GaCoGeO5 [Cc, No. 9] by r²SCAN+U → net magnetization 0.00 μB per atom
ordered Sn0.5Si0.5O2 [I-42m, No. 121] by r²SCAN+rVV10 → net magnetization 0.00 μB per atom
Fe7Mn [Im-3m, No. 229] by DFT-r2SCAN → net magnetization 2.78 μB per atom
Cs2CuInCl6 [Fm-3m] by DFT-HSE06 → net magnetization 0.00 μB per atom
RuBiF7 [P1, No. 1] by r²SCAN+rVV10 → net magnetization 0.00 μB per atom
CaCo3Cu5 [P2/m] by DFT-r2SCAN (remark: the magnetic order is undecided) → net magnetization 0.62 μB per atom
YCr2Mo5O12 [R3] by r²SCAN+U → net magnetization 0.15 μB per atom
IrBaO5 [P-1, No. 2] by DFT-r2SCAN → net magnetization 0.00 μB per atom
HfAuBiTe4 [Cm, No. 8] by r²SCAN+rVV10 → net magnetization 0.00 μB per atom
Cu4HfO4 [P-3m1] by DFT-r2SCAN → net magnetization 0.00 μB per atom
Eu3Dy2Si3 [C2/m] by DFT-r2SCAN (remark: 4f moments left out; the magnetic order is undecided) → net magnetization 2.76 μB per atom
TiRhCu2O6 [Pnn2, No. 34] by DFT-r2SCAN (remark: the magnetic order is undecided) → net magnetization 0.00 μB per atom
Be3WN4 [Pmn21] by DFT-r2SCAN → net magnetization 0.00 μB per atom
Al2N [Pc] by DFT-r2SCAN → net magnetization 0.00 μB per atom
AgI [F-43m, No. 216] by r²SCAN+rVV10 → net magnetization 0.00 μB per atom
Ca8Ti7SiO24 [P-1] by B3LYP → net magnetization 0.00 μB per atom